DFT results

Within rev-vdW-DF2, an ordered monolayer of the phosphonic acid C11H23O3P (R-PO(OH)2 → RPO3H* + ½ H2, R = undec-10-enyl) on bare Au(111) (3.92 molecules per nm², 2 per cell) (remark: this kind of calculation missed its lab check; without the herringbone reconstruction) is found to have a monolayer thickness (top atom of the uncoated surface to top atom of the molecules, excluding H) of 13.2 angstrom.
Within HISS, an O vacancy with added H near the interface of amorphous ZrO2 on amorphous Al2O3 (1.9 Å into the amorphous Al2O3 from interface 1) (remark: one site in one model; shallow levels aren't counted; the passivant doesn't stay bonded at the defect; includes a wider rearrangement of the stack) is found to have a stable charge state q at EF = EV (amorphous ZrO2) of 3 e and a stable charge state at the CBM of amorphous ZrO2 of 1 e.
Within r²SCAN ΔSCF, the O atom (of those within 4 Å) whose 1s level changes most at an O vacancy holding one H (charge -1; with two electrons trapped on metals) in amorphous InGaZnO4 with a low mass density of 5.53 g cm⁻³ (remark: not checked against measurements; a learned potential made the glass; some sites may ionize in a larger cell; some sites aren't minima in HSE06; some sites include a lasting rearrangement of the glass; most sites are probably less stable than at charge +1) is found to have a 1σ scatter in ΔEB(O 1s) over 29 sites of 0.55 eV.
Within PBE0-D3(BJ)//ωB97X-D3(BJ), the gas-phase dissociative electron attachment e⁻ + YCp2H → YCpH + Cp⁻ (remark: not checked against measurements) is found to have a thermodynamic threshold (T = 0 K) of 2.77 eV.
the exchange reaction Ir(CH3)F5(g) + Al(CH3)3(g) → Ir(CH3)2F4(g) + Al(CH3)2F(g) was studied in ωB97M-V//ωB97X-D3(BJ) (remark: not checked against measurements; DFT didn't confirm the whole path; strong spin-orbit coupling is left out), where its transition-state enthalpy at 298 K relative to the separated reactants, quartet path, step 2 of 2 equals -296.5 kJ mol⁻¹.
the third transition state in the aqueous cleavage of the Si-O bond of Si(OH)2F-OH by H3PO4 with H3O⁺ (3 further explicit waters, etchant at 1 mol/L, its parts already together, associative path; at this point: Si-O breaks) was studied in B3LYP-D4/C-PCM, where its Si-O bond distance (bond to the leaving group) equals 2.301 angstrom and its modulus of the imaginary frequency ωi equals 142 cm-1.
Within r2SCAN, an In atom (bonded to 6 O; 3.75 Å from the defect) at an O vacancy holding one H (charge -1; as H on metal; the missing O was bonded to 3 In; nearest metals In at 1.7 Å, In at 2.3 Å, In at 2.5 Å, In at 3.0 Å and In at 3.0 Å) in a-In-Zn-O (cation ratio In:Zn = 2:1) (remark: not checked against measurements; a learned potential made the glass; the structure isn't a minimum in HSE06; it may ionize in a larger cell; metals trap two of the electrons, and in HSE06 such forms are almost never as stable as charge +1; without the cell's charged background, about 0.2 eV higher per unit of positive charge; with the core hole its sign may differ) is found to have an initial-state indium 1s core-electron binding energy minus its mean value in the film without defects of -0.41 eV and an In 1s binding energy shift in the initial-state approximation, relative to the same atom without the defect of -0.19 eV.
the transition state of the gas-phase protolysis WOCl4 + CH3CH2OH → WO(CH3CH2O)Cl3 + HCl (singlet path) was studied in ωB97X-D3(BJ), where its r_W–Cl (breaking bond) equals 2.76 angstrom, its Mayer bond order for the W-Cl bond being cleaved equals 0.43, its r_H–O (breaking bond) equals 1.27 angstrom, its Mayer bond order for the H-O bond being cleaved equals 0.34, its distance between the W and O atoms of the bond being made equals 1.99 angstrom and its W–O Mayer bond order (forming bond) equals 0.76.
Within B3LYP-D4/C-PCM with no outer waters, [WO2(C6H5O3)(OH)2]- in aqueous media (distorted octahedral, singlet, ligand bound by 1 carbonyl O and 1 phenolic O; ligand, in any protonation state: maltolate) is found to have a highest normal-mode frequency (harmonic) of 3805 cm-1.
An N atom (in C4H11NSi; bonded to 2 C and Si, and to Ru of the surface) of reacted SiH3(NEt2) (split into C4H11NSi (on O and Ru) and 2 × H (on Ru)) on Ru(0001) surface with a 1/4 ML p(2×2) oxygen adlayer in hcp hollow sites (adsorbate coverage of 0.99 per nm²) was studied in RPBE ΔSCF on r²SCAN+rVV10 geometries (remark: its lab check passed, but had no case like this; other products may be lower), where its N 1s core-level binding energy (CLBE, Fermi-level reference, aligned to one measured peak) equals 398.59 eV.
H at the Σ7(321)[-111] symmetric tilt GB in fcc Ir (interstitial impurity, 3.62 impurity atoms per nm²) was studied in PBEsol + spin-orbit coupling + Landauer transport (remark: the same calculation in r2SCAN missed its lab check on pure metals' clean boundaries; may not be converged), where its increase in resistance-area product over the clean boundary equals -0.037 fΩ m², its ASR (area-specific resistance) equals 0.707 fΩ m², its mean electron reflection probability equals 57.4 % and its specific Landauer conductance (per unit area) equals 0.8129 ×10¹⁵ S/m².
the reaction acac* → CH3CCHC(CH3)O* + O* on Al-terminated Ni2Al3(10-11) (acac: acetylacetonate) was studied in harmonic transition-state theory on rev-vdW-DF2 (remark: this method missed its lab check on barriers), where its log10(k1/s⁻¹), forward step, T = 200 °C equals 10.3, its log10(k1/s⁻¹), forward step, T = 300 °C equals 10.7, its log10(k1/s⁻¹), forward step, T = 400 °C equals 11.0 and its log10 of the reverse rate coefficient in s⁻¹ per surface site at 300 °C, for unit coverages of the reacting species equals -0.7.
a Si vacancy near the interface of nitrided SiO2 on Si0.75Ge0.25(110) strained to Si (2.7 Å into the Si0.75Ge0.25 from interface 1, at a site bonded to 2 Ge + 2 Si) was studied in HSE06 (remark: one site in one model; shallow levels aren't counted; a nearby site is lower; a lower state of another sort isn't counted; the defect moves or rebonds away from this site; includes a wider rearrangement of the stack; its rebonding leaves an atom further out short of a bond), where its stable defect charge at EF − EV = 0, with EV that of Si0.75Ge0.25 equals 1 e and its stable charge q at the Si0.75Ge0.25 conduction-band edge Fermi level position equals -1 e.
An O atom (neighbours In at 2.16 Å (which has 5 O), In at 2.17 Å (6 O), In at 2.28 Å (4 O), In at 2.59 Å (5 O); 3.4 Å from the defect) at an O vacancy (charge 0; the missing O was bonded to 2 In and 2 Ga; nearest metals In at 2.1 Å, In at 2.1 Å, Ga at 2.1 Å, Ga at 2.4 Å and In at 3.5 Å) in a-InGaZnO (In:Ga:Zn = 3:2:1) (broadening of 1 eV, energy axis shifted so the ZnO peak matches experiment) was studied in LAK with a full core hole on r²SCAN geometries (remark: not checked against measurements; a learned potential made the glass), where its O K-edge XAS peak cross-section (1st of 3 peaks) equals 0.68 Mb, its O K-edge absorption cross section at the 2nd of 3 peaks equals 0.92 Mb and its oxygen K-edge X-ray absorption cross section at peak 3 of 3 equals 0.34 Mb.
Within r2SCAN, the O_i–B_Si pair in 4H-carborundum (P6_3mc) (4H polytype, charge 0, C1 but nearly Cs symmetry, local vibrational mode: the highest of 3, shared by the defect's O and B) is found to have a harmonic vibrational frequency of 1226 cm-1, a harmonic wavenumber ν̃ after ¹¹B → ¹⁰B isotope substitution of the defect boron atom of 1258 cm-1, an ω_harm (¹⁶O→¹⁸O at defect O) of 1198 cm-1 and a harmonic frequency with ¹³C replacing one ¹²C atom 1.45 Å from the defect's O of 1224 cm-1.
Within r²SCAN+rVV10, the etch step (*Si)2(*SiF)SiF + H2O(g) → (*Si)2SiF(OH) + *SiHF (H2O breaking the Si-Si dimer bond) on Si(100)-(2×1):F with one F per dimer atom (1.18 nm² slab model) is found to have a ZPE correction to the reactant adsorption energy of 0.08 eV.